Calculated properties

Compound; Space group; Case; Functional; Density of states within about 0.2 eV of the Fermi level [states/eV per atom]; Largest spin moment on one atom [μB]
MoPt3; Pm-3m; (001) biaxial strain, ε = +1.5%; DFT-LDA; 1.560; 0.001